DFT results

| compound | system | theory | remark | result |
|---|---|---|---|---|
| HF on a chlorinated rutile TiO2(110) slab with 2.6 terminal and 2.6 bridging Cl per square nanometre | undissociated, 0.87 molecules/nm² | ωB97M-V//r2SCAN+rVV10 | not checked against measurements; depends on the slab's thickness | adsorption energy (negative if bound) -0.88 eV |
| SiCl4 adsorbed on fluorinated β-Ga2O3(010), with 2.9 terminal F and 8.7 bridging F per nm² | coverage 0.73 per nm², intact | RPA+rSE@PBEsol//r2SCAN+rVV10 | not checked against measurements; the surface is metastable, as it has a lower form; at best metastable, as a reacted form is lower in r2SCAN+rVV10 | adsorption energy (negative if bound) -0.66 eV |
| SiMe2(NMe2)2 adsorbed on amorphous SiO2 with 4.1 Si-CH3 per nm² | undissociated, 0.69 molecules/nm² | r2SCAN+rVV10 | not checked against measurements; one small patch, and a learned potential made the glass | adsorption energy (negative if bound) -0.63 eV |
| SiMe3(NMe2) adsorbed on fluorinated bixbyite In2O3(111), with 3.4 bridging F per nm² | undissociated, 0.56 molecules/nm² | HSE06-D3//r2SCAN+rVV10 | not checked against measurements | adsorption energy (negative if bound) -1.37 eV |
| Cu(acac)2 adsorbed on Al-terminated θ-CuAl2(001) precovered with 2.7 C2H5 per nm² | 1.83 nm² cell, acac: acetylacetonate | optB88-vdW//rev-vdW-DF2 | the same calculation in rev-vdW-DF2 missed its lab check on clean surfaces; the surface itself rearranges; a bond is so stretched that an adsorbate may be little more than its pieces; it may split as it lands | adsorption energy (negative if bound) -4.85 eV; change in adsorption energy from the clean surface (positive if weaker) -0.13 eV |
| NEt3 adsorbed on Si(100)-(2×1), with one Cl on each dimer atom | undissociated, 0.85 molecules/nm² | ωB97M-V//r2SCAN+rVV10 | not checked against measurements | adsorption energy (negative if bound) -0.47 eV |
| Ru(EtCp)2 adsorbed on Ru(0001) precovered with 0.6 (EtCp) per nm² | A = 1.59 nm² | rev-vdW-DF2 | this method missed its lab check on clean surfaces | adsorption energy (negative if bound) -1.28 eV; change in adsorption energy from the clean surface (positive if weaker) 0.17 eV |
| CH3CH2CH3 adsorbate on W(110) | - | r2SCAN+rVV10//rev-vdW-DF2 | the same calculation in rev-vdW-DF2 missed its lab check | adsorption energy (negative if bound) -0.47 eV; formation energy (against CH4(g) and H2(g)) 1.04 eV |
| aniline adsorbed on Mo(110), with half a layer of O in threefold hollows (2×1) | undissociated, 0.89 molecules/nm² | vdW-DF2 | not checked against measurements | adsorption energy (negative if bound) -1.03 eV |
| SiH4 on an initially clean, non-crystalline Al2O3 surface | undissociated, 0.90 molecules/nm² | RPBE-D3//r2SCAN+rVV10 | not checked against measurements; one small patch, and a learned potential made the glass; at best metastable, as a reacted form is lower in r2SCAN+rVV10 | adsorption energy (negative if bound) -0.33 eV |
| AlH2Br adsorbed on Al/Sc-terminated Al3Sc(111) | - | rev-vdW-DF2 | this method missed its lab check; some starts fell apart, so it may be short-lived | adsorption energy (negative if bound) -1.75 eV; formation energy (against Al(s), HBr(g) and H2(g)) -1.92 eV |
| HfCp2Me2 adsorbed on bare α-MoO3(010) | undissociated, 0.77 molecules/nm² | r2SCAN+rVV10 | not checked against measurements; partly dissociated, with a bond stretched by over 18%; the gap nearly closes, so it's sensitive to the cell and method; at best metastable, as a reacted form is lower in r2SCAN+rVV10 | adsorption energy (negative if bound) -1.50 eV |
| TiCl4 adsorbed on bare θ-TaN(0001), ending in Ta | coverage 1.12 per nm², intact | r2SCAN+rVV10 | this method missed its lab check; partly dissociated, with a bond stretched by over 18%; the surface is metastable, as it has a lower form; at best metastable, as a reacted form is lower in r2SCAN+rVV10 | adsorption energy (negative if bound) -4.50 eV |
| XeF2 on the (0001) face of β-Si3N4 with surface densities of 6.0 nm⁻² F and 6.0 nm⁻² NH | undissociated, 0.67 molecules/nm² | RPBE-D3//r2SCAN+rVV10 | not checked against measurements; at best metastable, as a reacted form is lower in r2SCAN+rVV10 | adsorption energy (negative if bound) -0.34 eV |
| TiCl4 adsorbed on fluorinated monoclinic HfO2(001) with 7.6 bridging F per nm² | undissociated, 0.95 molecules/nm² | RPA@PBEsol//r2SCAN+rVV10 | not checked against measurements; one of several forms of this termination; the surface is metastable, as it has a lower form | adsorption energy (negative if bound) -1.88 eV |
| NH adsorbed on bare Cu(111) | coverage 1.14 per nm², intact | r2SCAN+rVV10 | this method missed its lab check | adsorption energy (negative if bound) -3.84 eV |
| HfCl4 adsorbed on zinc-blende ZnS(110), with one H2S for each top Zn, a third of them split into SH and H | undissociated, 0.82 molecules/nm² | HSE06-D3//r2SCAN+rVV10 | not checked against measurements; at best metastable, as a reacted form is lower in r2SCAN+rVV10 | adsorption energy (negative if bound) -1.15 eV |
| GeH4 adsorption complex on OH-covered amorphous InGaZnO4, with 6.9 OH groups/nm² | undissociated, 0.86 molecules/nm² | rev-vdW-DF2//r2SCAN+rVV10 | not checked against measurements; one small patch, and a learned potential made the glass; the surface is metastable, as it has a lower form | adsorption energy (negative if bound) -0.30 eV |
| CoCp(CO)2 adsorbed on bare bixbyite Y2O3(111) | coverage 0.52 per nm², intact | r2SCAN+rVV10 | not checked against measurements | adsorption energy (negative if bound) -2.02 eV |
| SiMe3(OMe) adsorbed on TiN(111), with a full layer of O in the places of the next N, and H on one O in three | undissociated, 1.08 molecules/nm² | RPA@PBEsol//r2SCAN+rVV10 | not checked against measurements; an idealized termination | adsorption energy (negative if bound) -0.76 eV |
| pyridine adsorbed on Si0.5Ge0.5(100)-(2×1), with one H on each dimer atom | undissociated, 0.82 molecules/nm² | rev-vdW-DF2//r2SCAN+rVV10 | not checked against measurements; one random arrangement of the alloy | adsorption energy (negative if bound) -0.29 eV |
| SiH4* on Ir(111) at an acac precoverage of 1.9 nm⁻² | 1.61 nm² cell, acac: acetylacetonate | r2SCAN+rVV10//rev-vdW-DF2 | the same calculation in rev-vdW-DF2 missed its lab check on clean surfaces; an adsorbed state may be short-lived; it may split as it lands | adsorption energy (negative if bound) -0.22 eV |
| N2* on Si-terminated tetragonal MoSi2(112) precovered with 16.9 Si*/nm² | A = 1.24 nm² | rev-vdW-DF2 | this method missed its lab check on clean surfaces; the surface itself rearranges; the layer rearranges into a lower form than its reference; the layer has a lower arrangement that the search missed | adsorption energy (negative if bound) -0.14 eV; change in adsorption energy from the clean surface (positive if weaker) -0.02 eV |
| SiO adsorbate on Rh(111) | - | r2SCAN+rVV10//rev-vdW-DF2 | the same calculation in rev-vdW-DF2 missed its lab check; the slab's lower magnetic state isn't used | adsorption energy (negative if bound) -3.39 eV; formation energy (against H2O(g), SiH4(g) and H2(g)) -1.64 eV |